Co<sub>6</sub>Ga<sub>5</sub>Al (Cmmm); r²SCAN; unit-cell edge length a: 4.017 Å; unit-cell edge length b: 12.05 Å; cell length c: 5.681 Å
Mg3Ti5BiO15 (P1), far pair; HISS (remark: doubtful: it includes the strain energy of another functional's geometry); energy change ΔE on forming the pair from isolated defects: -1.030 eV
(110)-oriented TaCu<sub>2</sub>Al surface (P4mm), thickness t = 6.0 Å; r2SCAN+SOC; vacuum work function: 4.38 eV
(101)-oriented Sr<sub>5</sub>Ca surface (P4/mmm), thickness t = 13.2 Å; PET-MAD-S 1.6 (machine-learned potential); surface formation energy: 0.44 J m⁻²
LiYF<sub>4</sub> (YLF) (I4<sub>1</sub>/a), Sc<sub>Y</sub>, 1 out of 4; TASK; calculated maximum bandgap in the neighbourhood of the Fermi energy: 7.852 eV; calculated gap between the highest occupied and lowest unoccupied levels: 7.852 eV [observed: undoped LiYF4 (scheelite, I41/a): band gap = 10.0 eV]
zinc-blende HgSe (F-43m), Tl substituting for Hg, 1 in 16; r²SCAN; unit-cell edge length a: 6.218 Å; average nearest-neighbor distance at the 4-coordinate dopant site: 2.740 Å; ΔV<sub>atom</sub>/V<sub>atom</sub>: 1.279 %
TaSn<sub>2</sub>SSe<sub>5</sub> (Cm), neutral F<sub>i</sub>, 27-atom host supercell; rVV10; DOS near E<sub>F</sub> (about ±0.4 eV): 0.270 states/eV per atom
Ba<sub>4</sub>Au<sub>3</sub>Al (Pmm2), neutral V<sub>Ba</sub> (site 4 of 4), 32-atom host supercell; r²SCAN; average nearest-neighbor outward relaxation at the defect site: 0.098 Å; greatest distance moved by any host atom: 0.293 Å
WV2O6 (P42/mnm); BEEF-vdW; net spin moment: 0.44 μB per atom
(11-20)-oriented HfNiP surface (P6<sub>3</sub>/mmc), thickness t = 5.5 Å; r²SCAN; DOS near E<sub>F</sub> (about ±0.2 eV): 0.719 states/eV per atom
(100)-oriented Sr<sub>2</sub>Ni<sub>3</sub> surface (Immm), thickness t = 4.2 Å; MGGAC; vacuum work function: 2.71 eV
KSnH (P-1), In<sub>Sn</sub>, 1 out of 12; DFT-LDA (remark: doubtful); total spin magnetic moment of the cell: 0.001 μ_B; maximum site-projected spin moment: 0.000 μ_B
ScSbSe2Te (Cm), sheet, 1 layer; r2SCAN+D3(BJ); hole conductivity effective mass (directional harmonic mean): 0.476 m0
In3Se2S2 (C2/m); r²SCAN; atomic volume: 24.0 Å³ per atom
FrCuO (Cmcm), F<sub>O</sub>, 12.5% F-doped; r2SCAN0; calculated maximum bandgap in the neighbourhood of the Fermi energy: 1.637 eV; calculated gap between the highest occupied and lowest unoccupied levels: 0.000 eV
Cu<sub>2</sub>ZnSiS<sub>2</sub>Se<sub>2</sub> (C2), Cl<sub>S</sub>, 25% Cl-doped; AM05; total spin magnetic moment of the cell: 0.917 μ_B; maximum site-projected spin moment: 0.200 μ_B